Calculated properties

1. Zr2HfN2 [Immm]: MS-B86bl density of states N(E) averaged over approximately E_F ± 0.2 eV 0.505 states/eV per atom
2. ZnZr2N [P6_3/mmc]: WC density of states N(E) averaged over approximately E_F ± 0.2 eV 0.474 states/eV per atom
3. Al2ZnNiCa [I4mm]: PBEsol density of states N(E) averaged over approximately E_F ± 0.2 eV 0.567 states/eV per atom, Hill shear modulus 31.99 GPa, polycrystalline Young's modulus (Hill) 84.32 GPa, elastic stiffness coefficient c11 103.5 GPa, elastic stiffness coefficient c12 57.62 GPa, elastic stiffness coefficient c13 65.07 GPa
4. CuNiMg [Imma]: LDA density of states N(E) averaged over approximately E_F ± 0.2 eV 0.549 states/eV per atom
5. ZrTi3N4 [I4/mmm]: r2SCAN density of states N(E) averaged over approximately E_F ± 0.2 eV 0.415 states/eV per atom
6. Ta3Ru [P4/mmm]: HSE03 density of states N(E) averaged over approximately E_F ± 0.2 eV 0.299 states/eV per atom, mean carrier speed at the Fermi energy 7.400 10⁵ m/s
7. La2GaAl [R3m]: r²SCAN-L density of states N(E) averaged over approximately E_F ± 0.2 eV 0.675 states/eV per atom, mean carrier speed at the Fermi energy 3.437 10⁵ m/s
8. LaAgGa2Al [I-4m2]: PBEsol density of states N(E) averaged over approximately E_F ± 0.2 eV 0.240 states/eV per atom, Hill shear modulus 52.51 GPa, polycrystalline Young's modulus (Hill) 131.1 GPa, elastic stiffness coefficient c11 143.8 GPa, elastic stiffness coefficient c12 48.88 GPa, elastic stiffness coefficient c13 61.25 GPa
9. Pd2NiAl3 [P4/mmm]: HSE12s density of states N(E) averaged over approximately E_F ± 0.2 eV 0.263 states/eV per atom
10. Rh3AsP [I2_12_12_1], +2.4% biaxial strain in the (100) plane: HSE06 density of states N(E) averaged over approximately E_F ± 0.2 eV 0.334 states/eV per atom, ΔE vs. the undeformed cell 16.87 meV per atom, mean in-plane stress σ_∥ (positive = tensile) 7.511 GPa
11. ZrAgGe2 [P4/nmm]: HSE06 (remark: doubtful: the k-mesh, or the interpolation on it, may be too coarse) density of states N(E) averaged over approximately E_F ± 0.2 eV 0.390 states/eV per atom
12. TiHfTaGe6 [P2], at 1.5 GPa: HSE06 density of states N(E) averaged over approximately E_F ± 0.2 eV 0.237 states/eV per atom
13. Al2Fe7 [P-3m1], +3.6% biaxial strain in the (0001) plane: PBEsol density of states N(E) averaged over approximately E_F ± 0.2 eV 0.773 states/eV per atom, degree of spin polarisation around E_F -19.07 %, maximum local spin moment 2.435 Bohr magnetons, ΔE vs. the undeformed cell 32.70 meV per atom, mean in-plane stress σ_∥ (positive = tensile) 12.44 GPa
14. ZrYBa2O6 [C2/m]: GAM density of states N(E) averaged over approximately E_F ± 0.2 eV 1.022 states/eV per atom
15. MoTa2Ti [F-43m]: HSE06 density of states N(E) averaged over approximately E_F ± 0.2 eV 1.216 states/eV per atom, mean carrier speed at the Fermi energy 5.423 10⁵ m/s
16. Sn4AuCo [P4/mmm]: HSE06 density of states N(E) averaged over approximately E_F ± 0.2 eV 0.429 states/eV per atom, Hill shear modulus 23.03 GPa, polycrystalline Young's modulus (Hill) 63.44 GPa, elastic stiffness coefficient c11 123.9 GPa, elastic stiffness coefficient c12 65.91 GPa, elastic stiffness coefficient c13 69.34 GPa